PBEsol run on Hf2AsP (space group No. 194), neutral arsenic vacancy (VAs), 32-atom cell finished: density of states within about 0.4 eV of the Fermi level = 0.323 states/eV per atom
PBEsol run on Sr2RuGa3 intermetallic (space group No. 194) finished: density of states within about 0.4 eV of the Fermi level = 0.573 states/eV per atom, shear modulus (Hill average) = 39.39 GPa, Young's modulus (Hill average) = 97.03 GPa, elastic constant C11 = 89.50 GPa, elastic constant C12 = 26.77 GPa, elastic constant C13 = 44.80 GPa